DFT results

Crystal & System & Functional & Remark & Result \\
\hline
As$_2$Se$_3$ with an amorphous structure & reaction Se-Se + H2O → Se-OH + H-Se of one molecule with one Se-Se bond, lowest identified by screening such bonds & r²SCAN+rVV10 & barely checked against measurements; a learned potential made the glass; probably about 0.2 eV too low, to judge by coupled cluster on molecules & transition-state energy relative to the gas-phase molecule and pristine glass 1.15 eV \\
hydroxylated monoclinic HfO2(-111), with 2.3 terminal OH and 2.3 bridging OH per nm² & reaction O-H* + Mn(EtCp)2 → O-Mn(EtCp)* + EtCpH (first ligand exchange), 1.31 nm² cell & HSE06-D3(BJ)//r²SCAN+rVV10 & r2SCAN+rVV10 missed its lab check on barriers; a lower path may exist; crowded by its periodic images; the gas's spin state is unsure & ΔE‡ measured from the infinitely separated reactants -1.38 eV \\
GeS$_2$ with an amorphous structure & reaction S-S + NH3 → S-NH2 + H-S of one molecule with one S-S bond, lowest identified by screening such bonds & r²SCAN+rVV10 & barely checked against measurements; a learned potential made the glass; probably about 0.2 eV too low, to judge by coupled cluster on molecules & transition-state energy relative to the gas-phase molecule and pristine glass 0.43 eV \\
CaMgSi$_2$O$_6$ with an amorphous structure & reaction Ca-O + HF → Ca-F + H-O of one molecule with one Ca-O bond, one 2.36 Å bond picked as representative, attacked Ca with 6 O and leaving O with 1 Si + 1 Mg + 1 Ca at 104°/129° to the bond & r²SCAN+rVV10 & barely checked against measurements; a learned potential made the glass; other bonds change too; probably about 0.2 eV too low, to judge by coupled cluster on molecules; the search is unsure in glasses with a metal; the attacked bond doesn't fully break & transition-state energy relative to the gas-phase molecule and pristine glass 0.11 eV; E$_a$ (from the molecule's lowest state next to the bond) 0.80 eV \\
non-crystalline SiOₓ of composition x = 1.5 (Si$_{44}$O$_{66}$ cell) & reaction Si-O + HCl → Si-Cl + H-O of one molecule with one Si-O bond, cleavage of one 1.66 Å bond selected for a low-lying TS, attacked Si coordinated to 3 O and 1 Si, departing O to 2 Si, bond angle 121° at that O & rev-vdW-DF2 on r²SCAN+rVV10 geometries & barely checked against measurements; the glass is a bond-switching model; probably about 0.2 eV too low, to judge by coupled cluster on molecules; a higher saddle may lie on the way & transition-state energy relative to the gas-phase molecule and pristine glass 0.57 eV; E$_a$ (from the molecule's lowest state next to the bond) 0.59 eV \\
low-k organosilicate glass (SiCOH) with a 1:1 CH3:Si ratio (Si$_{22}$C$_{22}$O$_{33}$H$_{66}$ supercell) & reaction Si-CH3 + H2S → Si-SH + CH4 of one molecule with one Si-CH3 bond, site selected for a low-lying product state, Si–C distance 1.85 Å, first shell of 2 O and 2 C for the attacked Si, 3 H and 1 Si for the leaving C, Si–C–neighbor angles 111°, 111°, 112° & PBE0-D3(BJ) on r²SCAN+rVV10 geometries & barely checked against measurements; the glass is a bond-switching model; probably about 0.2 eV too low, to judge by coupled cluster on molecules & transition-state energy relative to the gas-phase molecule and pristine glass 2.08 eV; E$_a$ (from the molecule's lowest state next to the bond) 2.32 eV \\
non-crystalline SiOₓ of composition x = 1.75 (Si$_{40}$O$_{70}$ cell) & reaction Si-Si + HCl → Si-Cl + H-Si of one molecule with one Si-Si bond, selected typical bond: 2.29 Å, target Si coordination: 3 O and 1 Si, leaving Si coordination: 3 O and 1 Si, angles to the bond at the leaving atom: 108°, 109°, 111° & rev-vdW-DF2 on r²SCAN+rVV10 geometries & barely checked against measurements; the glass is a bond-switching model; other bonds change too; probably about 0.2 eV too low, to judge by coupled cluster on molecules & transition-state energy relative to the gas-phase molecule and pristine glass 1.80 eV; E$_a$ (from the molecule's lowest state next to the bond) 2.21 eV \\